First-principles data

* BaBr₂F₈ in I422: PBEsol formation enthalpy -1.8 eV atom⁻¹
* Ca4Mn4ScO11 in P1: r2SCAN+U formation enthalpy -2.8 eV atom⁻¹
* titanium vanadium tin boride (Ti₂VSnB₄) in P6̄m2: r²SCAN formation enthalpy -0.8 eV atom⁻¹
* TlInS₂-III in P6₃/mmc: HSEsol formation enthalpy -0.6 eV atom⁻¹
* manganese scandium sulfide (MnSc₂S₄) in Fd3̄m: r2SCAN+rVV10 formation enthalpy -1.9 eV atom⁻¹
* CrVO3 in C2/c: PBE formation enthalpy -2.0 eV atom⁻¹
* SbAsTe₂Se in R3m: r2SCAN+D4 formation enthalpy -0.1 eV atom⁻¹
* lanthanum rhodium boride (La₂Rh₉B₆) in P6/mmm: r²SCAN formation enthalpy -0.7 eV atom⁻¹